Compound, Symmetry, Theory, Result
RbCeHgSe3, "Cmcm, #63", r²SCAN+rVV10, electric field gradient (EFG) Vzz at mercury nuclei -19.3 ×10²¹ V/m²; EFG asymmetry (Hg) 0.26
MoNiIr2, "Pmmn, #59", r2SCAN, electric field gradient (EFG) Vzz at iridium nuclei -8.51 ×10²¹ V/m²; EFG asymmetry (Ir) 0.56; modulus of the iridium nuclear quadrupole coupling e²Qq/h 168 MHz; highest nuclear quadrupole resonance frequency of iridium 88.3 MHz
IrCu3, "P4/nmm, #129", r2SCAN, electric field gradient (EFG) Vzz at iridium nuclei 0.68 ×10²¹ V/m²; EFG asymmetry (Ir) 0.00; modulus of the iridium nuclear quadrupole coupling e²Qq/h 13.3 MHz; highest nuclear quadrupole resonance frequency of iridium 6.67 MHz
AuIrI4, C2/c, r²SCAN+rVV10, electric field gradient (EFG) Vzz at gold nuclei -39.4 ×10²¹ V/m²; EFG asymmetry (Au) 0.04; modulus of the gold nuclear quadrupole coupling e²Qq/h 522 MHz; highest nuclear quadrupole resonance frequency of gold 261 MHz; electric field gradient (EFG) Vzz at iridium nuclei 3.17 ×10²¹ V/m²; EFG asymmetry (Ir) 0.21
Nb8Ir, "Fmmm, #69", r2SCAN, electric field gradient (EFG) Vzz at iridium nuclei -5.99 ×10²¹ V/m²; EFG asymmetry (Ir) 0.69; modulus of the iridium nuclear quadrupole coupling e²Qq/h 118 MHz; highest nuclear quadrupole resonance frequency of iridium 63.7 MHz
Sc2NiPt, "P4/mmm, #123", r2SCAN, electric field gradient (EFG) Vzz at platinum nuclei -5.32 ×10²¹ V/m²; EFG asymmetry (Pt) 0.00
Hf3NiPt2GaAl2, "Amm2, #38", r2SCAN, electric field gradient (EFG) Vzz at platinum nuclei 31.2 ×10²¹ V/m²; EFG asymmetry (Pt) 0.28
Ca8In2Bi, "Immm, #71", r2SCAN, electric field gradient (EFG) Vzz at indium nuclei -7.26 ×10²¹ V/m²; EFG asymmetry (In) 0.16; modulus of the indium nuclear quadrupole coupling e²Qq/h 136 MHz; highest nuclear quadrupole resonance frequency of indium 22.5 MHz; electric field gradient (EFG) Vzz at bismuth nuclei -27.3 ×10²¹ V/m²; EFG asymmetry (Bi) 0.96
Cs2NaAu3F12, "R-3, #148", r2SCAN, electric field gradient (EFG) Vzz at gold nuclei -18.3 ×10²¹ V/m²; EFG asymmetry (Au) 0.10; modulus of the gold nuclear quadrupole coupling e²Qq/h 242 MHz; highest nuclear quadrupole resonance frequency of gold 121 MHz
TaNbIrPd, "Pmmm, #47", r2SCAN, electric field gradient (EFG) Vzz at tantalum nuclei 5.28 ×10²¹ V/m²; EFG asymmetry (Ta) 0.77; highest nuclear quadrupole resonance frequency of tantalum 81.3 MHz; EFG asymmetry (Nb) 0.56
NiPtTe2, "P3m1, #156", r²SCAN+rVV10, electric field gradient (EFG) Vzz at platinum nuclei 8.13 ×10²¹ V/m²; EFG asymmetry (Pt) 0.05
MgHgTe2, "P-4m2, #115", r²SCAN+rVV10, electric field gradient (EFG) Vzz at mercury nuclei -0.73 ×10²¹ V/m²; EFG asymmetry (Hg) 0.00
WPd4Pt4, I4/mmm, r2SCAN, electric field gradient (EFG) Vzz at platinum nuclei -10.4 ×10²¹ V/m²; EFG asymmetry (Pt) 0.19
Ba2Ca2Ga3, "C2/m, #12", r2SCAN, electric field gradient (EFG) Vzz at barium nuclei 8.78 ×10²¹ V/m²; EFG asymmetry (Ba) 0.66; modulus of the barium nuclear quadrupole coupling e²Qq/h 50.1 MHz; highest nuclear quadrupole resonance frequency of barium 26.8 MHz; electric field gradient (EFG) Vzz at calcium nuclei 2.95 ×10²¹ V/m²; EFG asymmetry (Ca) 0.04
Ti2VIr, "P4/mmm, #123", r2SCAN, electric field gradient (EFG) Vzz at iridium nuclei -19.8 ×10²¹ V/m²; EFG asymmetry (Ir) 0.00; modulus of the iridium nuclear quadrupole coupling e²Qq/h 390 MHz; highest nuclear quadrupole resonance frequency of iridium 195 MHz
Sr3IrIn3Ge2, "P-62m, #189", r2SCAN, electric field gradient (EFG) Vzz at iridium nuclei -10.5 ×10²¹ V/m²; EFG asymmetry (Ir) 0.00
CaRhIr, "Imma, #74", r2SCAN, electric field gradient (EFG) Vzz at rhodium nuclei -3.66 ×10²¹ V/m²; EFG asymmetry (Rh) 0.44
Sc2Ni15Ir2, "R-3m, #166", r2SCAN, electric field gradient (EFG) Vzz at iridium nuclei 5.13 ×10²¹ V/m²; EFG asymmetry (Ir) 0.00; modulus of the iridium nuclear quadrupole coupling e²Qq/h 101 MHz; highest nuclear quadrupole resonance frequency of iridium 50.6 MHz
TmPt2Sn, "P63/mmc, #194", r2SCAN, electric field gradient (EFG) Vzz at platinum nuclei -13.2 ×10²¹ V/m²; EFG asymmetry (Pt) 0.00
Mg4Rh2PdAu, "R-3m, #166", r2SCAN, electric field gradient (EFG) Vzz at gold nuclei 1.03 ×10²¹ V/m²; EFG asymmetry (Au) 0.00; modulus of the gold nuclear quadrupole coupling e²Qq/h 13.6 MHz; highest nuclear quadrupole resonance frequency of gold 6.81 MHz
Cu2HgSnTe2Se2, "C2, #5", r²SCAN+rVV10, electric field gradient (EFG) Vzz at mercury nuclei -3.91 ×10²¹ V/m²; EFG asymmetry (Hg) 0.58
Ba2PdAu, P4/mmm, r2SCAN, electric field gradient (EFG) Vzz at gold nuclei 4.06 ×10²¹ V/m²; EFG asymmetry (Au) 0.00; modulus of the gold nuclear quadrupole coupling e²Qq/h 53.6 MHz; highest nuclear quadrupole resonance frequency of gold 26.8 MHz
Ba2SrAu6, "P6/mmm, #191", r2SCAN, electric field gradient (EFG) Vzz at gold nuclei 26.8 ×10²¹ V/m²; EFG asymmetry (Au) 0.12; modulus of the gold nuclear quadrupole coupling e²Qq/h 355 MHz; highest nuclear quadrupole resonance frequency of gold 178 MHz
La3Pt6Ga2, "Im-3m, #229", r2SCAN, electric field gradient (EFG) Vzz at platinum nuclei 31.2 ×10²¹ V/m²; EFG asymmetry (Pt) 0.21